Within r²SCAN with half a core hole, an O atom (neighbours Ga at 1.86 Å (which has 5 O), Ga at 1.89 Å (5 O), In at 2.16 Å (5 O)) in amorphous-phase InGaZnO4 (no defects, quench #6, broadening = 1 eV, energy calibrated to expt. ZnO peak) (remark: not checked against measurements; a learned potential made the glass) is found to have a peak cross-section of the O K-edge absorption (1st of 3 peaks) of 0.98 Mb, a peak cross-section of the O K-edge absorption (2nd of 3 peaks) of 0.76 Mb and a peak cross-section of the O K-edge absorption (3rd of 3 peaks) of 0.85 Mb. An O atom (neighbours Zn at 1.93 Å (which has 4 O), Zn at 1.96 Å (5 O), Zn at 1.99 Å (4 O), Zn at 2.06 Å (4 O)) in amorphous InGaZnO_x (In/Ga/Zn molar ratio 2/1/3) (no defects, quench #5, broadening = 1 eV, energy calibrated to expt. ZnO peak) was studied in r²SCAN with half a core hole (remark: not checked against measurements; a learned potential made the glass), where its peak cross-section of the O K-edge absorption (1st of 2 peaks) equals 1.39 Mb and its peak cross-section of the O K-edge absorption (2nd of 2 peaks) equals 0.46 Mb. An O atom (of a hydroxyl; neighbours Ga at 1.96 Å (which has 5 O), In at 2.23 Å (6 O); H at 0.971 Å; 0.97 Å from the defect) at interstitial H (charge +1; as a hydroxyl; nearest metals Ga at 2.5 Å, Ga at 2.7 Å, Ga at 2.7 Å, In at 2.7 Å and Ga at 3.3 Å) in In-Ga-O in the amorphous phase (In:Ga at. ratio 1:2) (spectrum broadened by 1 eV, photon energies calibrated using the experimental ZnO peak) was studied in r²SCAN with half a core hole (remark: not checked against measurements; a learned potential made the glass), where its peak cross-section of the O K-edge absorption (1st of 3 peaks) equals 1.02 Mb, its peak cross-section of the O K-edge absorption (2nd of 3 peaks) equals 1.29 Mb and its peak cross-section of the O K-edge absorption (3rd of 3 peaks) equals 0.61 Mb. An O atom (neighbours In at 2.07 Å (which has 5 O), In at 2.07 Å (5 O), In at 2.09 Å (6 O)) in In-Ga-O in the amorphous phase (In:Ga at. ratio 2:1) (no defects, quench #6, broadening = 1 eV, energy calibrated to expt. ZnO peak) was studied in LAK with a full core hole on r²SCAN geometries (remark: not checked against measurements; a learned potential made the glass), where its peak cross-section of the O K-edge absorption (1st of 4 peaks) equals 0.97 Mb, its peak cross-section of the O K-edge absorption (2nd of 4 peaks) equals 0.82 Mb, its peak cross-section of the O K-edge absorption (3rd of 4 peaks) equals 0.40 Mb and its peak cross-section of the O K-edge absorption (4th of 4 peaks) equals 0.40 Mb. An O atom (neighbours Ga at 1.91 Å (which has 5 O), Ga at 2.02 Å (4 O), In at 2.32 Å (6 O), In at 2.35 Å (6 O); 1.75 Å from the defect) at an O vacancy (charge +2; the missing O was bonded to 3 Ga; nearest metals Ga at 1.6 Å, Ga at 2.3 Å, Ga at 3.0 Å, Ga at 3.2 Å and Ga at 3.3 Å) in amorphous InGaZnO_x (In/Ga/Zn molar ratio 1/4/1) (spectrum broadened by 1 eV, photon energies calibrated using the experimental ZnO peak) was studied in r²SCAN with a full core hole (remark: not checked against measurements; a learned potential made the glass; includes a lasting rearrangement of the glass), where its peak cross-section of the O K-edge absorption (1st of 5 peaks) equals 1.13 Mb, its peak cross-section of the O K-edge absorption (2nd of 5 peaks) equals 0.89 Mb, its peak cross-section of the O K-edge absorption (3rd of 5 peaks) equals 0.60 Mb, its peak cross-section of the O K-edge absorption (4th of 5 peaks) equals 0.68 Mb and its peak cross-section of the O K-edge absorption (5th of 5 peaks) equals 0.42 Mb. An O atom (neighbours Ga at 1.84 Å (which has 4 O), Ga at 1.88 Å (5 O), Ga at 1.94 Å (4 O)) in Ga-Zn-O in the amorphous phase (Ga:Zn at. ratio 5:1) (no defects, quench #1, broadening = 1 eV, energy calibrated to expt. ZnO peak) was studied in r²SCAN with half a core hole (remark: not checked against measurements; a learned potential made the glass), where its peak cross-section of the O K-edge absorption (1st of 3 peaks) equals 0.99 Mb, its peak cross-section of the O K-edge absorption (2nd of 3 peaks) equals 1.03 Mb and its peak cross-section of the O K-edge absorption (3rd of 3 peaks) equals 1.14 Mb. Within r²SCAN with half a core hole, an O atom (neighbours Zn at 1.89 Å (which has 4 O), Zn at 1.97 Å (4 O), Zn at 2.01 Å (4 O), Zn at 2.06 Å (5 O)) in Ga-Zn-O in the amorphous phase (Ga:Zn at. ratio 1:5) (no defects, quench #1, broadening = 1 eV, energy calibrated to expt. ZnO peak) (remark: not checked against measurements; a learned potential made the glass) is found to have a peak cross-section of the O K-edge absorption (1st of 2 peaks) of 1.20 Mb and a peak cross-section of the O K-edge absorption (2nd of 2 peaks) of 0.51 Mb.